DFT results

Rh in Fm-3m, A step (close-packed, with a square microfacet) on the (111) surface, unreconstructed, one layer high, from the vicinal (335) surface with terraces 8.5 Å wide; PBEsol; step relaxation energy per period (unrelaxed minus relaxed) 69 meV; number of missing neighbors within 3.20 Å per step period, in excess of those of the terraces 2; repeat distance along the step 2.67 Å; height difference between adjacent terraces 2.18 Å
clean Si(001) 2×1, reaction SiH4(g) → SiH3* + H* (dissociative adsorption; SiH3 goes to the C atom and H to the Si atom) at the two atoms of one dimer (bare Si and bare C), 2.36 nm² cell; transition-state theory on rev-vdW-DF2//r2SCAN+rVV10 (remark: r2SCAN+rVV10 missed its lab check on barriers); common logarithm of the barrier-crossing frequency per free site, in s⁻¹, from the gas at 1 Torr and 400 °C 3.1; common logarithm of the barrier-crossing frequency per free site, in s⁻¹, from the gas at 1 Torr and 600 °C 3.0; common logarithm of the barrier-crossing frequency per free site, in s⁻¹, from the gas at 1 Torr and 800 °C 3.0; common logarithm of the barrier-crossing frequency per free site, in s⁻¹, from the gas at 1 Torr and 1000 °C 3.1; log10 k<sub>ads</sub>→TS (k in s⁻¹) at 400 °C 10.8
gaseous bis(1-dimethylamino-2-methyl-2-propoxo)nickel (Ni(dmamp)2), Ni atom (bonded to 2 O and 2 N), isolated molecule; RPBE ΔSCF on r2SCAN+rVV10 geometries (remark: its lab check passed, but lacked some of these elements; functionals disagree widely; less sure for a transition metal in a compound); Ni 2p3/2 XPS peak shift in binding energy, referenced to Ni with 4 bonded C neighbours in Ni(CO)<sub>4</sub> vapour -3.07 eV
AlMeCl2 adsorbed on bare Cu(111), coverage 1.14 per nm², intact; rev-vdW-DF2; shortest bond from adsorbate Al to surface Cu 2.50 Å
Al-doped 3C-SiC (F-43m) with 3.7% of the Si sites substituted (1.8×10²¹ cm⁻³), periodic array of neutral dopants, at the undoped r2SCAN lattice, no spin-orbit coupling; HSE06 on r2SCAN geometries (remark: this method missed its lab check); calculated carrier-induced bandgap shift at matched hole density (undoped host, uniform neutralising background) -0.016 eV; optical mass of the pristine host at the same hole density with compensating jellium 0.676 mₑ; unscreened plasmon energy of the undoped host at matched hole density in a homogeneous neutralizing background 1.91 eV
(111) twin in C54-type TiSi<sub>2</sub>, with a the shortest axis and c the longest; r2SCAN; largest interstitial site radius, taken to the nearest atomic centre rather than the atom's surface 1.95 Å
AlI<sub>2</sub>(ads) → AlI(ads) + I(ads) on Al-terminated θ-phase CuAl<sub>2</sub>(001); optB88-vdW//rev-vdW-DF2 (remark: the same calculation in rev-vdW-DF2 missed its lab check); activation energy (E<sub>a</sub>) relative to the adsorbed reactant state 0.34 eV
porous organosilicate glass (SiCOH) with two methyl groups to three Si (modelled as Si27C18O45H54), one CO2 molecule, at one cell's bottleneck, centred 2.5 Å from the nearest atom of the undisturbed glass, closest contact O to H 2.64 Å; rev-vdW-DF2 on r2SCAN+rVV10 geometries (remark: not checked against measurements; the glass is a bond-switching model; one of the path's saddles is unconfirmed, so the barrier may be too low); bottleneck energy of the easiest permeation path through the glass, relative to the permeant in vacuum -0.23 eV; overall diffusion barrier along the optimal minimum-energy path (MEP) through the glass, referenced to the lowest-energy site 0.11 eV
low-cristobalite SiO<sub>2</sub> (101) facet terminated by single silanols at 4.9/nm², C atom (bonded to 3 H and N; one of 2 alike) of intact adsorbed AlH3(NEtMe2), coverage 0.61 per nm²; r2SCAN ΔSCF on r2SCAN+rVV10 geometries (remark: not checked against measurements); core-level C 1s binding-energy shift (relative to C bonded to 3 H and N in gaseous AlH3(NEtMe2)) -0.34 eV; initial-state part of the C 1s shift (relative to C bonded to 3 H and N in gaseous AlH3(NEtMe2)) 0.18 eV; final-state (screening) part of the C 1s shift (relative to C bonded to 3 H and N in gaseous AlH3(NEtMe2)) -0.52 eV
interstitial sulfur within the layer of free-standing single-layer 2H-MoS<sub>2</sub>; HSE06 (remark: the same atoms are lower as another defect; such values missed their lab check); trap level E<sub>t</sub> − E<sub>v</sub> (+1/0) 0.67 eV; trap depth E<sub>c</sub> − E<sub>t</sub> (+1/0) 1.56 eV; (+1/0) charge transition level relative to the vacuum level -5.71 eV; trap level E<sub>t</sub> − E<sub>v</sub> (0/−1) 2.12 eV; trap depth E<sub>c</sub> − E<sub>t</sub> (0/−1) 0.10 eV; (0/-1) charge transition level relative to the vacuum level -4.26 eV
bare W(110), reaction ZrCp(NMe2)3 → C11H22N3Zr* + H* (by C-H scission; ZrCp(NMe2)3 = (cyclopentadienyl)tris(dimethylamido)zirconium), 1.13 nm² cell, gas at 10 Pa; transition-state theory on optB88-vdW//r2SCAN+rVV10 (remark: r2SCAN+rVV10 missed its lab check on sticking probabilities; assumes that the H is carried off; crowded by its periodic images; the adsorbed molecule has a nearly broken bond); log₁₀ of the net reaction rate per surface site (s⁻¹) at 150 °C, side reactions ignored 3.9; log₁₀ of the net reaction rate per surface site (s⁻¹) at 250 °C, side reactions ignored 4.1; log₁₀ of the net reaction rate per surface site (s⁻¹) at 350 °C, side reactions ignored 4.1; log₁₀ of the net reaction rate per surface site (s⁻¹) at 450 °C, side reactions ignored 4.1
diamond (carbon), substitutional manganese atom, -1 charge state, excluding phonon scattering by free carriers; r2SCAN + T-matrix and Boltzmann transport (remark: this method missed its lab check on dopants that give free carriers; rough, as it's largely extrapolated to long waves); phonon thermal conductivity at room temperature and a defect density of 1 × 10²¹ cm⁻³ 194 W/m-K